Computed values

With DFT-HSE06, we obtain for V3Cr6Mo3Ge4 [P1] (remark: doubtful: it includes the strain energy of another functional's geometry) a mixing enthalpy with respect to R32 Cr3Mo3Ge2 and R32 V3Cr3Ge2 of -2.327 meV per atom.